{"formula": "Sn4GeS4Se6", "sg": "Cm", "case": "sheet, 2 layers", "xc": "r2SCAN+D3(BJ)", "electron affinity (EA) [eV]": 5.48}
{"formula": "rhombohedral TiBaO3", "case": "Cr-on-Ti substitution (CrTi), dopant: Cr, 25%", "xc": "PBEsol+U", "total spin moment per cell [Bohr magnetons]": 2, "largest single-site spin moment (m_max) [Bohr magnetons]": 1.847}